Computed values

Task: estimate the r2SCAN+rVV10 result for initially unpassivated, dimerized germanium (100) in the buckled p(2×2) structure, after adsorbing 3.1 nitrogen atoms per nm² (1.28 nm² cell) (remark: a rebuilt layer, which a real surface needn't reach; from a provisional projection).
Answer: mean ICOHP per N–Ge bond for added N coordinated to 3 Ge and lying more than 0.6 Å below at least one of them -6.76 eV and bond order (ICOBI) averaged over the bonds from added N to its Ge neighbours (3 bonded, one or more over 0.6 Å higher than the N) 0.90